## KTlCl2 (R3m)
SevenNet-l3i5 (machine-learned potential) results
enthalpy of formation: -1.52 eV/atom

## CaNi4Sn6 (I-42m), (001) facet, 4.7 Å thin film
r2SCAN+rVV10 results
surface energy per unit area: 1.02 J/m^2

## UWO4F4, sheet
rVV10+SOC results
highest Gamma-point phonon wavenumber of the calculated cell: 987.6 cm⁻¹

## Pb4Sn2S2Te3Se (Amm2)
r2SCAN results
remark: doubtful: the cell and its end members may not have kept one structure
ΔH_mix relative to Pb2SnSSe2 (I4/mmm) and Pb2SnSTe2 (I4/mmm): 5.484 meV atom⁻¹

## Ti6NbMoC4 (R3m), Pb replacing Ti (Pb_Ti) (site 1 of 2), on 1 of 12 sublattice sites
HSE06 results
average DOS within approximately ±0.4 eV of the Fermi level: 0.464 states/eV per atom

## TiNb2Al2 (P4/mbm), Mn substituting for Ti, 1 in 6
r2SCAN results
average DOS within approximately ±0.4 eV of the Fermi level: 0.725 states/eV per atom
spin polarization near the Fermi level: 2.29 %
largest local spin magnetic moment μ_spin: 3.897 μ_B

## Pd2Ga2Al (P-3m1)
PBEsol results
enthalpy of formation: -0.65 eV/atom

## Zr3IrRh2Zn3 (P-62m)
PET-OMAD-S (machine-learned potential) results
remark: without LO-TO splitting
highest optical phonon frequency at Γ: 231 cm⁻¹

## Ba2La4Sb3O2 (I4/mmm), (101) facet, 4.8 Å thin film
MACE-MPA-0 (machine-learned potential) results
surface energy per unit area: 0.52 J/m^2

## NbRh, film, in (101) orientation,, thickness ≈ 11 Å
N12 results
average DOS within approximately ±0.2 eV of the Fermi level: 0.759 states/eV per atom

## Ti10PdSb5 (C2), neutral Pd-on-Ti antisite (6-fold site), 32-atom cell, from the pure elements
PBEsol results
defect formation energy: 0.54 eV

## SrMg2In9 (P4/mmm)
PBEsol results
remark: doubtful
average DOS within approximately ±0.4 eV of the Fermi level: 0.417 states/eV per atom

## Hf6CN2 (P-31m), (11-20) facet, 11.1 Å thin film
vdW-DF3-opt2 results
average DOS within approximately ±0.2 eV of the Fermi level: 0.928 states/eV per atom

## MoAl5 (C2/c), Co replacing Al (Co_Al) (next to 9 Al and 3 Mo), on 1 of 30 sublattice sites
HSE06 results
remark: doubtful: it includes the strain energy of another functional's geometry
ΔE_sub: -0.18 eV

## Cd2Zn4S3Se3 (P3m1)
DD-PBE0 results
calculated max. energy gap near EF: 1.808 eV
calculated HOMO-LUMO energy gap ΔEHL: 1.808 eV

## Ni2B (I4/mcm), Te replacing B (Te_B), on 1 of 8 sublattice sites
r2SCAN+SOC results
remark: doubtful: it includes the strain energy of another functional's geometry
ΔE_sub: 4.16 eV

## Ni3AgSn3 (Cm), (010) facet, 8.2 Å thin film
WC results
remark: doubtful: it includes the strain energy of another functional's geometry
surface energy per unit area: 1.31 J/m^2

## Cs2MoCl4I2 (I4/mmm), neutral Cs vacancy defect (Vac_Cs), 36-atom supercell
BEEF-vdW results
calculated max. energy gap near EF: 0.501 eV
calculated HOMO-LUMO energy gap ΔEHL: 0.000 eV

## ScAs (P63/mmc)
r2SCAN results
average DOS within approximately ±0.4 eV of the Fermi level: 0.125 states/eV per atom

## UAu2Al2 (Cmme), neutral Al on the U site (Al_U), 30-atom supercell
PBEsol results
remark: not the ground state
mean outward relaxation of the nearest neighbours around the defect: 0.012 angstrom
max. displacement of host atoms: 0.067 angstrom

## NaLi3H4Se4 (P2)
PBEsol results
transverse acoustic velocity vT in polycrystalline form: 1.466 km s⁻¹
θD from the mean sound velocity: 183.6 K

## Al2BP3 (Imm2), (100) facet, 5.4 Å thin film
HSE06 results
calculated min. direct gap: 1.034 eV

## Pt3AuZn2 (P4/mmm), (110) facet, 8.0 Å thin film
PBEsol results
surface energy per unit area: 1.76 J/m^2

## Pb5SnS4Se2 (P-3m1)
HSE06 results
calculated min. direct gap: 0.637 eV